First-principles data

According to r2SCAN+rVV10, P63/mmc WSe2(0001) on P4/nmm SrHBr(001) has a work of separation of 0.230 J/m², a shortest distance across of 3.62 Å and an interface dipole of -0.0226 eV.
At the r2SCAN+rVV10 level, I4/mmm K2HgO2(110) on P42/mnm MgF2(101) shows a work of separation of 0.741 J/m², a shortest distance across of 2.19 Å and an interface dipole of -2.16 eV.